Calculations on the C15 ZrW<sub>2</sub> (111)/orthorhombic PdF<sub>4</sub> (100) interface with r2SCAN+rVV10 yield a minimum atom–atom distance between film and substrate of 1.89 Å.

Calculations on In<sub>0.75</sub>Al<sub>0.25</sub>As<sub>0.875</sub>Sb<sub>0.125</sub>/AlSb on a (110) GaSb substrate with HSE06 + SOC yield a band offset CBM(second layer) − CBM(first layer) of 1.143 eV, a band offset VBM(first layer) − VBM(second layer) of -0.181 eV, a computed band gap E<sub>g</sub> of the first layer of 0.471 eV and a computed band gap E<sub>g</sub> of the second layer of 1.433 eV.